RPBE on r2SCAN geometries run on substitutional Ge on the Ta site in amorphous Ir45Ta55, average over sites (remark: not checked against measurements; a learned potential made the glass; only 2 sites gave a value) finished: energy of substitution with Ge and Ta chemical potentials taken from the bulk elements = 0.10 eV
r2SCAN ΔSCF on r2SCAN+rVV10 geometries run on pristine NiAl (110) facet, N atom (in a molecule with no bond to the surface; bonded to 2 C and Ta; N-C 1.45 Å, N-Ta 1.97 Å) of intact adsorbed Ta(NMe2)5, coverage 1.08 × 10¹⁴ cm⁻² (remark: its lab check passed, but had no case like this; the hole is probably overscreened in this small cell; a charge-transfer final state, so the main line may lie higher) finished: binding energy of the N 1s photoemission line (zero at the Fermi level, calibrated using one measured line) = 398.77 eV
RPBE//rev-vdW-DF2 run on the reaction BH3* → BH2* + H* on Rh(211) precovered with 1.7 hfac per nm², 1.78 nm² cell, hfac: hexafluoroacetylacetonate (remark: not checked against measurements; the layer has a lower arrangement that the search missed; the search may have missed a lower arrangement of the layer) finished: ΔrE for separately adsorbed species = -0.19 eV
PBEsol (partly with r2SCAN force constants) + T-matrix and Boltzmann transport run on 4H-carborundum (space group P63mc, #186), Ir(C) defect, 4H polytype, C k site, charge state -1, Ir relaxed off-site, free-carrier scattering neglected, defect concentration 1×10²⁰ cm⁻³ (remark: the same calculation in r2SCAN missed its lab check on dopants that give free carriers; the defect's scattering is probably a little low; from a small supercell, whose images affect the defect strongly) finished: lattice thermal conductivity perpendicular to the c axis at 300 K = 108 W m-1 K-1, lattice thermal conductivity along the c axis at 300 K = 99.0 W m-1 K-1
HSE06 on r2SCAN geometries run on amorphous phase of In-Ga-Zn-O with 1:1:4 cation stoichiometry, Zn atom (neighbours O at 1.97, 1.98, 1.99 and 2.01 Å; nearest metal Ga at 2.83 Å; 5.25 Å from the defect) at an O vacancy with one H 2.2 Å away (charge 0; as H on metal; the missing O was bonded to 4 Zn; the metals nearest to the vacant site are Zn at 1.5 Å, Zn at 2.3 Å, Zn at 2.9 Å, Zn at 3.1 Å and Zn at 3.2 Å) (remark: not checked against measurements; a learned potential made the glass; it may ionize in a larger cell; the isotropic part lacks core polarization; this form is never the stable one in HSE06) finished: ⁶⁷Zn isotropic hyperfine parameter A_iso = 27.1 MHz, principal value of A(⁶⁷Zn) with the smallest magnitude = 26.5 MHz, ⁶⁷Zn hyperfine principal value (intermediate in magnitude) = 26.5 MHz, ⁶⁷Zn hyperfine coupling Azz (largest-magnitude principal value) = 28.4 MHz
CCSD(T) with measured sublimation enthalpies and rev-vdW-DF2's formation energy of the solid run on reaction of PtF6(g) with 5/2 SiH2Cl2(g) to give PtSi(s), 3/2 SiF4(g) and 5 HCl(g) finished: reaction enthalpy ΔH at T = 298 K = -17.43 eV
TASK on r2SCAN geometries run on 4H-SiC (P63mc) with Zn on 2.78% of the Si sites (1.3×10²¹ cm⁻³), periodic array of neutral dopants, site beside 4 C (hexagonal), at the undoped r2SCAN lattice, site symmetry 3m, no spin-orbit coupling (remark: not checked against measurements; another form is close in energy, and other methods may prefer it; its carriers are neither clearly free nor bound; the valence band edge is ill-defined) finished: energy shift on doping of the lowest component of the split valence band maximum in the majority-spin channel = -0.301 eV, majority-spin spectral weight of the lowest VBM sublevel = 36 %, doping-induced energy shift of the second-lowest VBM sublevel, majority spin = 0.199 eV, spectral weight of the second-lowest majority-spin level derived from the valence-band edge = 61 %
TASK run on Hf on Si's site near the interface of orthorhombic Hf0.5Zr0.5O2(100) on amorphous SiO2, 1.2 Å into the amorphous SiO2 from interface 2, at a site bonded to 4 O (remark: one site in one model; its rebonding leaves an atom further out short of a bond; involves a charge at which the stack's own anions bond to each other; the same calculation in HSE06 missed its lab check) finished: U_eff = E(q+1) + E(q−1) − 2E(q) at q = +1 = -0.64 eV
HSE06 on r2SCAN geometries run on amorphous phase of In-Ga-Zn-O with 2:1:1 cation stoichiometry, O atom (bonded to 1 In, 1 Ga and 2 Zn; 2.74 Å from the defect) at an O vacancy with one H 2.2 Å away (charge -1; as H on metal; the missing O was bonded to 1 In and 2 Ga; the metals nearest to the vacant site are Ga at 1.0 Å, Ga at 1.8 Å, In at 2.7 Å, In at 3.0 Å and Zn at 3.4 Å) (remark: such values missed their lab check; a learned potential made the glass; metals trap two of the electrons, and in HSE06 such forms are almost never as stable as charge +1) finished: C_Q(¹⁷O) = 3.31 MHz
rev-vdW-DF2 run on AlClI adsorbed on the Al/Cu-terminated (101) surface of θ-CuAl2 finished: net adsorbate charge (Bader partitioning of the electron density) = 0.04 e, ΔΦ (after minus before adsorption) at one adsorbate per 1.41 nm² = 0.29 eV, highest harmonic vibrational frequency of the adsorbate = 504 cm^-1
r2SCAN ΔSCF on r2SCAN+rVV10 geometries run on pristine TiN (100) facet, surface Ti atom (bonded to 5 N, and to C of the adsorbate; 0.1 Å above the adsorbate-free surface's top heavy atom; one of 2 alike) beside the adsorbed product of the step ZnEt* → Zn* + Et* (earlier: ZnEt2 dissociates at its bond to Et), coverage 0.86 × 10¹⁴ cm⁻² (remark: its lab check passed, but had no case like this; its calibration, in a metal, may not carry over; the product may have lower forms) finished: binding energy of the Ti 2p3/2 photoemission line (zero at the Fermi level, calibrated using one measured line) = 455.13 eV
RPBE on rescaled PBEsol geometries run on wolfram (space group Im-3m, #229), ledge along [0-11] characteristic of vicinal planes tilted towards (100) from the (211) face, no reconstruction, monolayer-high, from the (411) vicinal surface with 4.6 Å wide terraces (remark: the same calculation in r2SCAN+rVV10 missed its lab check; depends on the convention for the terraces' area, here their perpendicular projection) finished: step energy per repeat unit along the edge = 550 meV, step energy per unit length = 121.6 meV/Å